Fe2CoCuN (P4/mmm); DFT-PBEsol; D(E) averaged from about 0.4 eV below to about 0.4 eV above EF: 0.981 states/eV per atom; degree of spin polarisation around EF: -24.03 %; largest atomic spin magnetic moment: 1.730 Bohr magnetons
K2TaSnO6 (Fm-3m), Sb(Sn), 1 out of 4; vdW-DF-cx; D(E) averaged from about 0.4 eV below to about 0.4 eV above EF: 0.415 states/eV per atom
In2NAs (Pmc21); DFT-PBEsol; D(E) averaged from about 0.4 eV below to about 0.4 eV above EF: 0.094 states/eV per atom
ScCu2Si (Cmcm), neutral Cu vacancy, 32-atom cell; DFT-HSE06; D(E) averaged from about 0.4 eV below to about 0.4 eV above EF: 0.339 states/eV per atom
Zr2TiSn (P4/mmm), neutral Ti-on-Sn antisite, 32-atom cell; rMS-RPBEl; D(E) averaged from about 0.4 eV below to about 0.4 eV above EF: 1.185 states/eV per atom
Ta5Nb2C7 (R-3m), B(C) (site 2 of 4), B doping level: 14.3%; LDA (VWN); D(E) averaged from about 0.4 eV below to about 0.4 eV above EF: 0.334 states/eV per atom
Cu3Au-type TiPt3, Zr(Pt), Zr doping level: 3.7%; DFT-PBEsol; D(E) averaged from about 0.4 eV below to about 0.4 eV above EF: 0.630 states/eV per atom
FeIr2Pt (I-4m2), Ru(Fe), 1 out of 8; DFT-PBEsol; D(E) averaged from about 0.4 eV below to about 0.4 eV above EF: 1.081 states/eV per atom; degree of spin polarisation around EF: -8.95 %; net magnetic moment of the simulation cell (spin only): 20.93 Bohr magnetons; largest atomic spin magnetic moment: 2.809 Bohr magnetons